At the r2SCAN + SOC level, Cs2Th(NO3)6 (P21/c, No. 14) shows a spin splitting of the valence band of 0.00 meV, a valence-band linear Rashba/Dresselhaus spin-splitting coefficient of 0.00 eV Å, a conduction-band spin splitting Δc of 0.00 meV and a spin-splitting parameter α of the conduction band of 0.00 eV Å.

According to r2SCAN + SOC, lithium magnesium orthosilicate (Li2MgSiO4) (P21/c, No. 14) has a spin splitting of the valence band of 0.00 meV, a valence-band linear Rashba/Dresselhaus spin-splitting coefficient of 0.00 eV Å, a conduction-band spin splitting Δc of 0.00 meV and a spin-splitting parameter α of the conduction band of 0.00 eV Å.

At the r2SCAN + SOC level, cubic CsCdCl3 (Pm-3m) shows a spin splitting of the valence band of 0.00 meV, a valence-band linear Rashba/Dresselhaus spin-splitting coefficient of 0.00 eV Å, a conduction-band spin splitting Δc of 0.00 meV and a spin-splitting parameter α of the conduction band of 0.00 eV Å.

According to r2SCAN + SOC, CsBBr4 (Cmcm, No. 63) has a spin splitting of the valence band of 0.00 meV, a valence-band linear Rashba/Dresselhaus spin-splitting coefficient of 0.00 eV Å, a conduction-band spin splitting Δc of 0.00 meV and a spin-splitting parameter α of the conduction band of 0.00 eV Å.

At the r2SCAN + SOC level, LuBi3O4Cl4 (Amm2) shows a spin splitting of the valence band of 10 meV, a valence-band linear Rashba/Dresselhaus spin-splitting coefficient of 0.30 eV Å, a conduction-band spin splitting Δc of 25 meV and a spin-splitting parameter α of the conduction band of 0.50 eV Å.

According to r2SCAN + SOC, Ac2SeO6 (Fm-3m, No. 225) has a spin splitting of the valence band of 0.00 meV, a valence-band linear Rashba/Dresselhaus spin-splitting coefficient of 0.00 eV Å, a conduction-band spin splitting Δc of 0.00 meV and a spin-splitting parameter α of the conduction band of 0.00 eV Å.

At the r2SCAN + SOC level, C8H6N2O2 (P-1, No. 2) shows a spin splitting of the valence band of 0.00 meV, a valence-band linear Rashba/Dresselhaus spin-splitting coefficient of 0.00 eV Å, a conduction-band spin splitting Δc of 0.00 meV and a spin-splitting parameter α of the conduction band of 0.00 eV Å.

According to r2SCAN + SOC, Ag2HgGeS4 (Pc) has a spin splitting of the valence band of 0.00 meV, a valence-band linear Rashba/Dresselhaus spin-splitting coefficient of 0.07 eV Å, a conduction-band spin splitting Δc of 0.00 meV and a spin-splitting parameter α of the conduction band of 0.05 eV Å.

At the r2SCAN + SOC level, Ca2CdUS6 (R3, No. 146) shows a spin splitting of the valence band of 31 meV, a conduction-band spin splitting Δc of 23 meV and a spin-splitting parameter α of the conduction band of 0.07 eV Å.

According to r2SCAN + SOC, LuBr2Cl (C2, No. 5) has a spin splitting of the valence band of 0.00 meV, a valence-band linear Rashba/Dresselhaus spin-splitting coefficient of 0.06 eV Å and a conduction-band spin splitting Δc of 0.00 meV.

According to r2SCAN + SOC, BaSb2F12 (P-1) has a spin splitting of the valence band of 0.00 meV, a valence-band linear Rashba/Dresselhaus spin-splitting coefficient of 0.00 eV Å, a conduction-band spin splitting Δc of 0.00 meV and a spin-splitting parameter α of the conduction band of 0.00 eV Å.

At the r2SCAN + SOC level, natisite-type Na2TiGeO5 shows a spin splitting of the valence band of 0.00 meV, a valence-band linear Rashba/Dresselhaus spin-splitting coefficient of 0.00 eV Å, a conduction-band spin splitting Δc of 0.00 meV and a spin-splitting parameter α of the conduction band of 0.00 eV Å.

At the r2SCAN + SOC level, ordered Li2Te0.5S0.5 (P4/mmm, No. 123) shows a spin splitting of the valence band of 0.00 meV, a valence-band linear Rashba/Dresselhaus spin-splitting coefficient of 0.00 eV Å, a conduction-band spin splitting Δc of 0.00 meV and a spin-splitting parameter α of the conduction band of 0.00 eV Å.

According to r2SCAN + SOC, BN2H7 (Pbcn) has a spin splitting of the valence band of 0.00 meV, a valence-band linear Rashba/Dresselhaus spin-splitting coefficient of 0.00 eV Å, a conduction-band spin splitting Δc of 0.00 meV and a spin-splitting parameter α of the conduction band of 0.00 eV Å.

According to r2SCAN + SOC, SrAu2SnS4 (I222) has a spin splitting of the valence band of 19 meV, a valence-band linear Rashba/Dresselhaus spin-splitting coefficient of 0.20 eV Å, a conduction-band spin splitting Δc of 7 meV and a spin-splitting parameter α of the conduction band of 0.27 eV Å.

At the r2SCAN + SOC level, Ca2GeSe4 (Pnma, No. 62) shows a spin splitting of the valence band of 0.00 meV, a valence-band linear Rashba/Dresselhaus spin-splitting coefficient of 0.00 eV Å, a conduction-band spin splitting Δc of 0.00 meV and a spin-splitting parameter α of the conduction band of 0.00 eV Å.

According to r2SCAN + SOC, CsVOCl4 (C2, No. 5) has a spin splitting of the valence band of 1 meV and a conduction-band spin splitting Δc of 0.00 meV.

According to r2SCAN + SOC, KSrP (Pnma) has a spin splitting of the valence band of 0.00 meV, a valence-band linear Rashba/Dresselhaus spin-splitting coefficient of 0.00 eV Å, a conduction-band spin splitting Δc of 0.00 meV and a spin-splitting parameter α of the conduction band of 0.00 eV Å.

According to r2SCAN + SOC, h-BN-type zinc(II) oxide has a spin splitting of the valence band of 0.00 meV, a valence-band linear Rashba/Dresselhaus spin-splitting coefficient of 0.00 eV Å, a conduction-band spin splitting Δc of 0.00 meV and a spin-splitting parameter α of the conduction band of 0.00 eV Å.

At the r2SCAN + SOC level, Ca2AgBiS4 (Fmm2, No. 42) shows a spin splitting of the valence band of 24 meV, a valence-band linear Rashba/Dresselhaus spin-splitting coefficient of 0.55 eV Å, a conduction-band spin splitting Δc of 310 meV and a spin-splitting parameter α of the conduction band of 3.2 eV Å.

At the r2SCAN + SOC level, Rb6HCl5 (C2/m, No. 12) shows a spin splitting of the valence band of 0.00 meV, a valence-band linear Rashba/Dresselhaus spin-splitting coefficient of 0.00 eV Å, a conduction-band spin splitting Δc of 0.00 meV and a spin-splitting parameter α of the conduction band of 0.00 eV Å.

According to r2SCAN + SOC, K3AgZr2Se6 (C2/m) has a spin splitting of the valence band of 0.00 meV, a valence-band linear Rashba/Dresselhaus spin-splitting coefficient of 0.00 eV Å, a conduction-band spin splitting Δc of 0.00 meV and a spin-splitting parameter α of the conduction band of 0.00 eV Å.

At the r2SCAN + SOC level, Cs3NiH5 (P4/mbm, No. 127) shows a spin splitting of the valence band of 0.00 meV, a valence-band linear Rashba/Dresselhaus spin-splitting coefficient of 0.00 eV Å, a conduction-band spin splitting Δc of 0.00 meV and a spin-splitting parameter α of the conduction band of 0.00 eV Å.

According to r2SCAN + SOC, Mg2ScNbO6 (R3) has a spin splitting of the valence band of 25 meV and a conduction-band spin splitting Δc of 58 meV.

According to r2SCAN + SOC, calcium arsenate fluoride (Ca5(AsO4)3F) (P-1, No. 2) has a spin splitting of the valence band of 0.00 meV, a valence-band linear Rashba/Dresselhaus spin-splitting coefficient of 0.00 eV Å, a conduction-band spin splitting Δc of 0.00 meV and a spin-splitting parameter α of the conduction band of 0.00 eV Å.

At the r2SCAN + SOC level, lithium tetrafluoroaurate (LiAuF4) (C2/c, No. 15) shows a spin splitting of the valence band of 0.00 meV, a valence-band linear Rashba/Dresselhaus spin-splitting coefficient of 0.00 eV Å, a conduction-band spin splitting Δc of 0.00 meV and a spin-splitting parameter α of the conduction band of 0.00 eV Å.

At the r2SCAN + SOC level, Ca2Bi2Se5 (P-3m1, No. 164) shows a spin splitting of the valence band of 0.00 meV, a valence-band linear Rashba/Dresselhaus spin-splitting coefficient of 0.00 eV Å, a conduction-band spin splitting Δc of 0.00 meV and a spin-splitting parameter α of the conduction band of 0.00 eV Å.

According to r2SCAN + SOC, AgInZrSe3 (P21/m, No. 11) has a spin splitting of the valence band of 0.00 meV, a valence-band linear Rashba/Dresselhaus spin-splitting coefficient of 0.00 eV Å, a conduction-band spin splitting Δc of 0.00 meV and a spin-splitting parameter α of the conduction band of 0.00 eV Å.

According to r2SCAN + SOC, KC2O2N5 (P-1) has a spin splitting of the valence band of 0.00 meV, a valence-band linear Rashba/Dresselhaus spin-splitting coefficient of 0.00 eV Å, a conduction-band spin splitting Δc of 0.00 meV and a spin-splitting parameter α of the conduction band of 0.00 eV Å.

According to r2SCAN + SOC, Cu2ZnO4 (I41/a, No. 88) has a spin splitting of the valence band of 0.00 meV, a valence-band linear Rashba/Dresselhaus spin-splitting coefficient of 0.00 eV Å, a conduction-band spin splitting Δc of 0.00 meV and a spin-splitting parameter α of the conduction band of 0.00 eV Å.

At the r2SCAN + SOC level, BaCaAgBi (F-43m, No. 216) shows a spin splitting of the valence band of 120 meV, a valence-band linear Rashba/Dresselhaus spin-splitting coefficient of 1.8 eV Å and a conduction-band spin splitting Δc of 0.00 meV.

At the r2SCAN + SOC level, CsBaNbO4 (P21/m, No. 11) shows a spin splitting of the valence band of 0.00 meV, a valence-band linear Rashba/Dresselhaus spin-splitting coefficient of 0.00 eV Å, a conduction-band spin splitting Δc of 0.00 meV and a spin-splitting parameter α of the conduction band of 0.00 eV Å.